(11-20) LaYO₃ surface in No. 156, slab thickness = 7.6 Å
functional: HSE06@PBE
CBM depth below vacuum: 1.07 eV

HfSSe, neutral Hf vacancy in a sheet, 36-atom cell
functional: PBEsol
CBM depth below vacuum: 6.09 eV